DFT results

CuAg6 (R-3)
functional: PBEsol
remark: without LO-TO splitting
highest zone-center phonon: 177 cm⁻¹

LuHfNi2Ga4 (Amm2)
functional: MACE-MPA-0 (machine-learned potential)
bulk modulus: 117 GPa

Sr2VO3 (C2/m)
functional: HISS
volume: 14 Å³ per atom

Cu2AgScF8 (I-4), +2.4% biaxial strain in the (001) plane
functional: r2SCAN
volume: 12 Å³ per atom

SnCo2Pt5 (I4/mmm), on the lattice of Ni5Co2Sn
functional: r2SCAN
transverse speed of sound in a polycrystal: 3.090 km/s
elastic Debye temperature: 457.1 K

NiCo6Ge (P-6m2)
functional: HSE06
density of states within about 0.2 eV of the Fermi level: 0.224 states/eV per atom
spin polarisation near the Fermi level: -21.11 %
largest spin moment on one atom: 2.000 μB

Co2CeBaO6 (P4/mmm), at 6 GPa
functional: r2SCAN
remark: doubtful: the gap is so narrow that the bands may be crossed or inverted
computed smallest direct gap: 0.203 eV

ordered In0.75Al0.25Sb (Amm2)
functional: PBEsol
volume: 33 Å³ per atom

Mo2Re2S5TeSe2 (Pm)
functional: HSE06+D3(BJ)
density of states within about 0.4 eV of the Fermi level: 0.308 states/eV per atom

VPt2Se5Te (P3m1)
functional: r2SCAN+rVV10
bulk modulus: 43 GPa

AgNbHfMg (P4mm)
functional: revTPSS
density of states within about 0.2 eV of the Fermi level: 0.714 states/eV per atom
mean Fermi velocity: 3.651 10⁵ m/s

C6H7FO3 (P1), at 4 GPa
functional: r2SCAN+D3(BJ)
computed smallest direct gap: 5.504 eV